[r²SCAN] silver at the Σ13 (314̄0)[0001] symmetric tilt boundary of hexagonal close-packed Ru, solute on the Ru site 0.9 Å away from the interface plane, boundary area of 0.83 nm² per solute atom (remark: this method missed its lab check): segregation energy from a substitutional site in bulk Ru (negative if bound) = -0.99 eV